Calculated properties

Task: estimate the PBEsol at r2SCAN's lattice result for the Au_Si-Fᵢ associate in elemental silicon (q = +2, point group Cs, approximately C_3v).
Answer: bond length F-Si (at the defect, 64-site cell, one k-point) 1.638 Å